formula	space group	system	functional	remark	result
hydroxylated wurtzite ZnO(0001) surface with a bridging OH density of 5.6 nm⁻²	-	reaction O-H* + O-GaMe2* → (O)2GaMe* + CH4 (later ligand exchange; following O-H* + GaMe3 → O-GaMe2* + CH4; the grafted Ga is bonded to one O and one OH of the surface), 1.08 nm² surface cell	transition-state theory on rev-vdW-DF2//r2SCAN+rVV10	r2SCAN+rVV10 missed its lab check on barriers; may be largely strain; the polar slab has an unscreened field	log k (base 10, s⁻¹) relative to an intermediate as the starting state, T = 100 °C -1.2; log k (base 10, s⁻¹) relative to an intermediate as the starting state, T = 200 °C 1.6; log k (base 10, s⁻¹) relative to an intermediate as the starting state, T = 300 °C 3.5; log k (base 10, s⁻¹) relative to an intermediate as the starting state, T = 400 °C 4.7
isolated system of one neutral strontium atom and one neutral tantalum atom	-	state: lowest found, ratio: interaction energy / unscreened nuclear repulsion energy	scalar-relativistic r2SCAN	not checked against measurements	screening function at an interatomic distance of 0.35 Å 0.0823; screening function at an interatomic distance of 0.4 Å 0.0645; screening function at an interatomic distance of 0.45 Å 0.0512; screening function at an interatomic distance of 0.5 Å 0.0405; screening function at an interatomic distance of 0.6 Å 0.0254; screening function at an interatomic distance of 0.7 Å 0.0168
gaseous SnH2(NMe3)	-	name: dihydrido(trimethylamine)tin	r2SCAN-D4//ωB97X-D3(BJ)	not checked against measurements	vertical ionization potential 7.35 eV; adiabatic ionization energy (AIE) 6.92 eV; adiabatic EA (anion relaxes to weakly associated fragments) 0.44 eV; VDE of the anionic complex of weakly interacting fragments 1.50 eV
hydroxylated α-cristobalite SiO2(101) with 4.9 single silanols per nm²	-	reaction O-WF5* + NH3 → O-WF4(NH2)* + HF (co-reactant's ligand exchange; following O-H* + WF6 → O-WF5* + HF; the grafted W is bonded to one O of the surface), 1.63 nm² surface cell	rev-vdW-DF2//r2SCAN+rVV10	r2SCAN+rVV10 missed its lab check on barriers; a higher saddle may lie on the way; a lower path may exist	Ea from the adsorbed state 0.95 eV; ΔETS with reactants at infinite separation as reference 0.29 eV; reverse reaction barrier measured from an intermediate 0.47 eV
HfZrO4	P-1, no. 2	Au atom occupying a Hf lattice site (AuHf), ordered phase of the alloy	DD-RSH-CAM	-	E_ZPL (hole capture, initial charge -2) 3.78 eV; reorganization energy for hole capture by the q = -2 defect 1.38 eV; average phonon energy for hole capture in charge state -2 66 meV; Huang–Rhys factor (lower bound) for hole capture in the -2 charge state 21.0; classical barrier height Eb for nonradiative h⁺ capture at q = -2 1.05 eV; emission maximum assuming radiative hole capture by a center of charge -2 2.40 eV
polar orthorhombic (Pca21) HfO2 with Bi on 6.25% of the cation sites and compensating vacancies on 1.56% of the O sites	-	at zero stress, single quasirandom Hf30Bi2O63 supercell without domain walls, tensor axes: 1 long axis, 3 along P (P = 0 in fluorite)	DFT (LDA)	not checked against measurements	e33 -1.40 C/m2; e31 -1.40 C/m2; e32 -1.43 C/m2; e15 -0.21 C/m2; e24 0.66 C/m2
the gas-phase dissociative ionization e⁻ + Te(NMe2)2 → Te(NMe2)⁺ + NMe2 + 2 e⁻	-	-	r2SCAN-D4//ωB97X-D3(BJ)	not checked against measurements	thermochemical threshold at 0 K 8.92 eV
amorphous indium gallium zinc oxide with an atomic ratio of In:Ga:Zn = 2:2:1	-	Ga atom (bonded to 4 O; 3.46 Å from the defect) at interstitial H (charge +1; as a hydroxyl; nearest metals Zn at 2.4 Å, Zn at 2.4 Å, In at 2.7 Å, In at 3.4 Å and Ga at 3.5 Å)	DFT (r2SCAN)	not checked against measurements; a learned potential made the glass; without the cell's charged background, about 0.2 eV higher per unit of positive charge; with the core hole its sign may differ	Ga 1s binding energy shift without final-state effects, relative to the Ga average in the defect-free film -0.13 eV; initial-state gallium 1s core-electron binding energy minus that of the same atom without the defect 0.10 eV
hydrogenated amorphous silicon, with 10% H (modelled as H12Si108)	-	one H2O molecule, at one cell's bottleneck, in a ring of 8 Si atoms, centred 1.77 Å from the nearest atom of the undisturbed glass, closest contact O to Si 1.91 Å	transition-state theory on r2SCAN+rVV10	not checked against measurements; a learned potential made the glass; bonds of the glass change; for the intact gas, which may also react with the glass; a lower path may be missing; uncertain by an order of magnitude or more; a real film may be far more permeable	decimal logarithm of the permeability P (mol m⁻¹ s⁻¹ Pa⁻¹) of that simulation cell in the dilute-gas limit at 200 °C -43.7; decimal logarithm of the permeability P (mol m⁻¹ s⁻¹ Pa⁻¹) of that simulation cell in the dilute-gas limit at 400 °C -35.4
gas-phase dissociative ionization e⁻ + CuMe → Cu + CH3⁺ + 2 e⁻	-	-	CCSD(T)//ωB97X-D3(BJ)	not checked against measurements	thermochemical threshold at 0 K 12.30 eV
MoH(CO)3_ads on molybdenum (110)	-	-	rev-vdW-DF2	this method missed its lab check	formation energy taking Mo(s), CH4(g), H2O(g) and H2(g) as the reference states 2.20 eV
am-Ta2O5 with a surface OH concentration of 4.7 per nm²	-	surface O atom (bonded to 2 Ta, and to Hf of the adsorbate; 1.9 Å below the adsorbate-free surface's top heavy atom) beside the adsorbed product of the step O-HfCl3* + H2O → O-HfCl2(OH)* + HCl (earlier: HfCl4 binds at O-H and loses Cl as HCl), 0.79 nm⁻² coverage	PBEsol ΔSCF on r2SCAN+rVV10 geometries	its lab check passed, but had no case like this; one small patch, and a learned potential made the glass; the surface is metastable, as it has a lower form; the product may have lower forms	O 1s XPS binding energy referred to the vacuum level of the surface before adsorption and calibrated to a single measured peak 535.38 eV; O 1s chemical shift referenced to the substrate's own O 1s line 0.04 eV